DFT results

Crystal	System	Method	Remark	Energy change on ligand uptake [eV]
α-AlF3(01-12) at its sixfold-coordinated site	reaction AlH2* + F* + H2(g) → AlH3* + HF(g) at a top Al atom (originally bonded to 6 F), 1.92 nm² cell	RPBE//r²SCAN+rVV10	not checked against measurements	1.83